Calculated properties

extra Cu atom in organosilicate glass (SiCOH) with one methyl group to each Si, total charge +1, EF halfway between the band edges, sample mean over cells with the metal at each cell's lowest-energy site by HSE06 on r2SCAN geometries (remark: not checked against measurements; the glass is a bond-switching model) -> solution energy relative to a free Cu atom -1.22 eV
the aqueous cleavage of the Ge-Si bond of Ge(SiH3)(OH)2-SiH3 (a cluster model of SiGe) by F⁻, 3 further explicit waters, etchant at 1 mol/L, associative path by ωB97M-V/C-PCM//B3LYP-D4 (remark: this method missed its lab check) -> G(reactant complex) − G(separated reactants) at 25 °C 18.7 kJ mol⁻¹, Gibbs free energy change at 25 °C from the separated reactants to transition state 1 (Ge-F bond-forming step) 39.6 kJ mol⁻¹, G(first intermediate, adduct) − G(separated reactants) at 25 °C 27.3 kJ mol⁻¹, ΔG of TS2 vs. separated reactants (Ge–Si cleavage, 25 °C) 112.1 kJ mol⁻¹, second-intermediate free energy referenced to the free reactants (bond broken, entering group bonded to the centre, 25 °C) 104.9 kJ mol⁻¹, G_rel of the 3rd TS (H transfer, T = 25 °C, zero at separated reactants) 113.2 kJ mol⁻¹
(530) symmetrical tilt boundary (Σ = 17, [001] axis) in f.c.c. Ag by r2SCAN meta-GGA -> nearest-neighbour Ag–Ag spacing (minimum) 2.63 Å
one H2 molecule on free-standing graphene with a six-atom hole (one ring) whose 6 rim atoms are replaced by O, at the transition state for passing through by r2SCAN+rVV10 -> center-of-mass distance from the midplane of the sheet 0.00 Å, lateral dist. from CoM to defect center 0.00 Å, acute angle between the molecule's axis and the sheet's normal 87 degrees, sum of the net atomic Bader charges in the molecule 0.01 e, smallest separation between hydrogen in the molecule and oxygen in the sheet 2.49 Å, H-H bond length in the molecule 0.741 Å
gas-phase dissociative electron attachment e⁻ + PMe2 → PMe + CH3⁻ by ωB97M-V//ωB97X-D3(BJ) (remark: not checked against measurements) -> thermodynamic threshold energy at 0 K 2.90 eV
otherwise H-covered AlN(0001)-2×2 with N adatoms, reaction Cl* + H* → HCl(g) (recombinative desorption) at an adatom and the nearest rest atom (N-H and Al-Cl), 1.00 nm² cell by HSE06-D3(BJ)//r2SCAN+rVV10 (remark: not checked against measurements) -> E_rxn to fully separated products 5.01 eV
monoclinic InGaZnO4 in P2/m, Na_i diffusion, with its cations ordered, path: the lowest for long-range travel along one line, charge +1 by r2SCAN meta-GGA (remark: not checked against measurements) -> migration barrier 0.79 eV
zinc-blende SiGe in F-43m, vacancy of Ge, an ordered alloy, charge -1, spin 1/2, about Cs symmetry, nucleus: Si with 3 Ge at 2.42 to 2.47 Å, 3.33 Å from the atom with the most spin by r2SCAN on HSE06 geometries (remark: a lower, rearranged state exists; the state is in doubt; the ground state is unsure) -> site spin magnetisation (Voronoi-cell integration) 0.198 electrons
freestanding (100)-oriented monoclinic HfO2 (P21/c) thin film with a thickness of 6 cation layers, 1 O removed per 27 Å² of each surface, with 2 F added in place of each by HSE06 on r2SCAN+rVV10 geometries (remark: not checked against measurements) -> surface energy γ (mean of both faces, relative to the crystal and free HF and H2O at 0 K) 0.41 J m⁻², ΔE vs. bulk m-phase (P21/c) and free HF and H2O at 0 K 117.0 meV per cation, reaction energy ΔEr of the pristine film with HF, releasing H2O, per O replaced by 2 F (negative if favourable) -2.391 eV, unsigned vacuum potential jump ΔV_vac between opposite faces 0.00 eV, IP − IP_bare (each from the bulk valence band edge and averaged over both faces) 1.25 eV
BH3 adsorbed on bare Mo(110), coverage 0.89 per nm², intact by r2SCAN+rVV10 -> net Bader charge of the adsorbate -0.77 e, Φ(with adsorbate) − Φ(without adsorbate) -0.07 eV
otherwise Cl-covered Si(001)-2×1, reaction SiH3CH3(g) → SiH2CH3* + H* (dissociative adsorption) at the two atoms of one dimer (bare Si and bare Si), 2.36 nm² cell by transition-state theory on r2SCAN+rVV10 (remark: this method missed its lab check on barriers) -> log10(k/s⁻¹) from the adsorbed state at 800 °C 11.3, log10(k/s⁻¹) from the adsorbed state at 1000 °C 11.5
the gas-phase reaction CH3CH2I → C2H4 + HI by CCSD(T)//PBE0-D3(BJ) (remark: not checked against measurements) -> reaction enthalpy at 298 K 88.7 kJ mol⁻¹
the gas-phase dissociative ionization e⁻ + SnH3(SiMe3) → SnH3 + SiMe3⁺ + 2 e⁻ by ωB97M-V//ωB97X-D3(BJ) (remark: not checked against measurements) -> thermodynamic threshold energy at 0 K 9.03 eV
fluorine at the coincidence-lattice interface between Rh(111) and the N-terminated (000-1) face of wurtzite-structure AlN, substituting at the Rh site of greatest compression, areal density one solute per 0.75 nm², 4:3 cell matching, rotation angle 30°, AlN in-plane strains of -0.1% and -0.1% by r2SCAN meta-GGA (remark: not checked against measurements; an idealized interface, with no sites tried inside the AlN) -> segregation energy from substitutional solution in bulk rhodium (negative when the solute is bound) -1.73 eV
OH on N's site in free-standing monolayer h-BN by r2SCAN+rVV10 (remark: such values missed their lab check) -> transition level ε(2+/0) measured from the VBM -0.66 eV, CTL (+2/0) w.r.t. vacuum -6.70 eV
two-atom system of uncharged Al and Fe in free space, minimum-energy electronic state among those found by scalar-relativistic r2SCAN -> ε_HOMO(R = 0.45 Å) -4.98 eV, ε_HOMO(R = 0.5 Å) -4.48 eV, ε_HOMO(R = 0.6 Å) -3.90 eV, ε_HOMO(R = 0.7 Å) -3.54 eV, ε_HOMO(R = 0.8 Å) -3.71 eV, ε_HOMO(R = 0.9 Å) -3.59 eV
amorphous In-Ga-Zn-O (In:Ga:Zn = 2:1:1), In atom (with a share of the trapped electrons; neighbours O at 2.10, 2.19, 2.20 and 2.24 Å; nearest metal In at 2.99 Å; 2.86 Å from the defect) at interstitial H (charge -1; as a hydroxyl; nearest metals Ga at 2.3 Å, Zn at 2.5 Å, In at 2.7 Å, In at 2.8 Å and Zn at 2.8 Å) by r2SCAN ΔSCF (remark: not checked against measurements; a learned potential made the glass; it may ionize in a larger cell; metals trap two of the electrons, and in HSE06 such forms are almost never as stable as charge +1; includes a lasting rearrangement of the glass; without the cell's charged background, about 0.2 eV higher per unit of positive charge) -> In 3d XPS binding energy shift vs. the mean over In atoms in the defect-free film -0.43 eV
gaseous TaF4(SMe), name: tetrafluoro(methanethiolato)tantalum by binary-encounter-Bethe (BEB) theory on Hartree-Fock orbitals with an ωB97M-V threshold (remark: not checked against measurements; Hartree-Fock's electronic state may differ from DFT's) -> total ionisation cross section σ_ion for 12 eV electrons 0.277 Å², total ionisation cross section σ_ion for 15 eV electrons 1.01 Å², total ionisation cross section σ_ion for 20 eV electrons 2.75 Å², total ionisation cross section σ_ion for 30 eV electrons 6.76 Å², total ionisation cross section σ_ion for 50 eV electrons 10.7 Å², total ionisation cross section σ_ion for 70 eV electrons 12.1 Å²
~10 Å melt-quenched Ti2ON barrier between hcp Ru(0001) contacts, lowest-energy structure of 3 small-cell samples, stack written from bottom to top, close-packed directions parallel by RPBE (remark: the same calculation in r2SCAN missed its lab check; a learned potential made the glass; the film is partly ordered) -> rigid-separation work at the weakest cleavage plane 2.87 J m⁻², W_sep (relaxed) at the weakest rigid cut 0.97 J m⁻², rigid work of separation between the lower Ru and the Ti2ON 4.10 J m⁻², rigid-cut work of separation, Ti2ON/upper Ru 3.95 J m⁻²
monoclinic ZrO2 in P21/c, Ti on Zr's site, charge +1, spin 1/2, about C1 symmetry, nucleus: Zr with 7 O at 2.04 to 2.26 Å, 2.26 Å from the atom with the most spin by r2SCAN on HSE06 geometries (remark: hardly checked against measurements for such a metal; a lower, rearranged state exists; the isotropic part lacks core polarization; in a test radical the isotropic part was over 25% off the all-electron value) -> b(⁹¹Zr) (axial hf coupling, A∥ = a + 2b) 0.42 MHz
cubic MgIn3 in Pm-3m by RPBE + Boltzmann transport (remark: the same calculation in r2SCAN missed its lab check) -> λ_mfp at 295 K, from ρλ/ρe-ph 10.3 nm, electronic mean free path at 295 K, weighted by contribution to the current 10.7 nm
the reaction CF* → C* + F* on Rh(211) by RPBE//rev-vdW-DF2 (remark: not checked against measurements) -> ΔrE for separately adsorbed species -0.45 eV
cubic TaN in Fm-3m, randomly distributed H_N substitutional defects, N-site fraction 6%, overall site fraction 2.9/100, no phonons, direction-averaged by LDA + Kubo-Greenwood on PBEsol geometries (remark: not checked against measurements; may be somewhat high, as the method gives the perfect crystal a resistivity too; the perfect host distorts too; part may come from the host's own distortion) -> residual electrical resistivity 57.7 μΩ cm, concentration-normalised residual resistivity of the defects 20 μΩ cm per % of sites
N,N'-di-tert-butylacetamidine adsorbed on α-cristobalite SiO2(101) with 4.9 single silanols per nm², intact molecule, surface coverage 0.61 nm^-2 by ωB97M-V//r2SCAN+rVV10 (remark: the same calculation in r2SCAN+rVV10 missed its lab check) -> E_slab+ads − E_slab − E_ads,free -1.16 eV
clean (0001)-oriented α-Al2O3 surface, C atom (bonded to 3 C and Ru; one of 2 alike) of intact adsorbed Ru(EtCp)2, coverage 0.73 × 10¹⁴ cm⁻² by PBEsol ΔSCF on r2SCAN+rVV10 geometries (remark: its lab check passed, but had no case like this) -> C 1s binding energy (referenced to the vacuum level of the adsorbate-free surface, calibrated to one measured line) 290.49 eV
shorted capacitor of monoclinic (P21/c) ZrO2 (001) between Ti-ended TiN(111) electrodes, 8 cation planes thick, clamped to the polar phase's lattice, twofold axis a along the polar phase's long axis, rock-salt TiN strained to fit the film, abrupt single-domain model by TASK on r2SCAN+rVV10 geometries (remark: the same calculation in HSE06 missed its lab check) -> (φn,top + φn,bottom)/2 0.64 eV, EF − E_VBM (mean of both interfaces) 4.38 eV
aqueous-phase scission of the indium–arsenic bond in InCl2(H2O)-AsH2 (a molecular model for InAs) by HCl, 3 extra explicit H2O, [preassociated etchant] = 1 M, via initial coordination of the entering group to the metal by r2SCAN-D4/SMD//B3LYP-D4 (remark: this method missed its lab check; the change with temperature is unreliable; the metal has fewer neighbors than in many solids, so may react far more easily than its film; the metal may hold too few waters; ωB97M-V's barriers on metals are below measured ones) -> common logarithm of the transition-state theory (TST) rate per bond per second with 1 molar pre-associated etchant at 80 °C 6.0
acid attack by aqueous H3O⁺ on the silicon nitride model cluster Si(NH2)(OH)2-NHSiH3 with hydrolysis of its Si–N bond, associative pathway, 3 additional explicit waters, etchant concentration 1 mol/L by r2SCAN-D4/SMD//B3LYP-D4 (remark: this method missed its lab check) -> ΔG_TS4 relative to the sum of the isolated reactants (Si-N scission, T = 25 °C) -32.8 kJ mol⁻¹, ΔG of the product complex vs. separated reactants (25 °C) -58.6 kJ mol⁻¹
reaction Ir(MeCp)* + O* → Ir* + cyclo[C(CH3)(O)CHCHCHCH]* on Ir(111) by rev-vdW-DF2 (remark: this method puts whole depositions too far uphill) -> ΔrE for separately adsorbed species 1.09 eV
vapor-phase oxidative addition (OA) step CuI + SiH2Cl2 → Cu(SiH2Cl)ClI by ωB97M-V//ωB97X-D3(BJ) (remark: this method missed its lab check on transition metals' reaction enthalpies; a species has a lower, rearranged form; a species is a high-lying triplet, not what would really form) -> enthalpy of reaction at 298 K 202.4 kJ mol⁻¹, ΔGr at 1 bar and 100 °C 248.5 kJ mol⁻¹, ΔGr at 1 bar and 200 °C 261.8 kJ mol⁻¹, ΔGr at 1 bar and 300 °C 275.2 kJ mol⁻¹, ΔGr at 1 bar and 400 °C 288.5 kJ mol⁻¹
pristine (111) facet of Cu, ordered monolayer of the thiol C12H10S (R-SH → RS* + ½ H2, R = biphenyl-4-yl), molecules packed at 3.64 per nm², 1 to a cell by rev-vdW-DF2 (remark: not checked against measurements) -> Φ_bare 5.07 eV
the reaction SiH4* + Br* → SiH3* + HBr* on Si-terminated C54-TiSi2(111) by rev-vdW-DF2 (remark: this method missed its lab check; a pose with a barely broken bond is lower) -> E_act vs. separately adsorbed reactants 0.93 eV